DFT results

When C12H8CuN8NiO4 [C2/c] is calculated with r2SCAN+rVV10, the electron mass (at 14° from c) is 40 m_e. When SnP2Se6 [R3] is calculated with r2SCAN+rVV10, the electron mass (in the ab plane) is 0.21 m_e and the electron mass (along c) is 0.64 m_e.